First-principles data

[DFT (r2SCAN)] Cu2TlTe2 (space group I4/mmm), (100) surface, 7.8 Å film: workfunction = 5.05 eV
[PET-OMAD-S (machine-learned potential)] SrPdCdGa2 (space group P4/nmm): volume = 21.2 Å³/atom
[DFT (PBEsol)] ordered Si0.5Ge0.5 (space group Cm, #8), under -2% of biaxial strain in the (11-20) plane ({110} on the underlying cubic axes): lattice parameter a = 6.654 Å, lattice constant b = 3.982 Å, cell parameter along the c axis = 12.73 Å
[DFT (r2SCAN)] ordered Sn0.5Si0.5O2 (space group C222_1, #20), neutral oxygen-site vacancy (VO) (site 2 of 2), 24-atom cell (remark: doubtful: the result may have an error that comes from the set-up or the analysis): mean outward NN displacement Δr around the defect = -0.150 Å
[DFT (PBEsol)] Re3NbS4Te4 (space group R3m, #160), neutral tellurium-site vacancy (VTe) (next to 3 Re), 24-atom cell, from the pure elements: energy of formation = 2.67 eV
[rev-vdW-DF2] CrNbSe4 (space group Pmn21): formation energy from the elements = -0.64 eV per atom
[DFT (PBEsol)] ordered GaAs0.2Sb0.8 (space group Cm, #8): volume = 27.3 Å³/atom
[SevenNet-l3i5 (machine-learned potential)] RbKH2In2B2P4O18 (space group P1, #1): shear modulus (VRH average) = 28.37 GPa, isotropic Young's modulus in the Voigt–Reuss–Hill (VRH) scheme = 72.16 GPa, highest phonon frequency at q = 0 for the cell used in the calculation = 3469 1/cm, enthalpy of mixing ΔH_mix from the P-1 end members KHInBP2O9 and RbHInBP2O9 = 0.480 meV/atom, Poisson's ratio νH in the Hill approximation = 0.272, longitudinal sound velocity vl (polycrystalline) = 5.152 km s⁻¹
[DFT (PBE)] InBAsBi (space group R3m), (11-20) surface, 8.3 Å film: E_vac − E_CBM = 4.03 eV
[DFT (PBE)] CdSn2O3 (space group C2/m), (100) surface, 13.7 Å film: calculated VBM–CBM gap = 1.28 eV
[DFT (PBEsol)] hawleyite (cadmium sulphide), (1 1 0)-oriented surface, 14.4 Å film: mean nearest-neighbour (NN) spacing = 2.488 Å, height difference between the highest and lowest nuclei in the film = 12.67 Å, shortest nearest-neighbor distance = 2.445 Å
[DFT (PBE)] ordered Ge0.5Si0.5O2 (1 0 0) (space group Cmmm, #65), 6.1 Å film: specific surface energy = 0.73 J/m²
[PET-OMat-S (machine-learned potential)] TiHfN (1 0 0) (space group Cmmm, #65), 7.0 Å film: specific surface energy = 1.90 J/m²
[PBE0@PBE] CdTeMoO6 (space group P-42_1m, #113), ultrathin sheet, 1 layer: ionization potential = 9.33 eV
[DFT (LDA)] GaN (gallium(III) nitride), (10-10) slab, about 8 Å thick: calculated VBM–CBM gap = 1.64 eV
[PBE+D3(BJ)] AlAs (space group I-4m2), Se substituting for As, under -1% of biaxial strain in the (001) plane, 1 in 27 (remark: doubtful: it includes the strain energy of another functional's geometry): ΔE_sub = 0.24 eV